DFT results

1. Sm-substituted m-phase HfO2 (P21/c) with a Sm cation fraction of 12.5% and a compensating O-vacancy fraction of 3.12%, zero stress, one Hf28Sm4O62 special quasirandom structure (SQS): r2SCAN+rVV10 average Bader charge per Sm atom 2.20 e, average Bader charge per Hf atom 2.71 e, average Bader charge per O atom -1.37 e
2. Sm-substituted m-phase ZrO2 (P21/c) with a Sm cation fraction of 12.5% and a compensating O-vacancy fraction of 3.12%, zero stress, one Zr28Sm4O62 special quasirandom structure (SQS): r2SCAN+rVV10 average Bader charge per Sm atom 2.20 e, average Bader charge per Zr atom 2.67 e, average Bader charge per O atom -1.35 e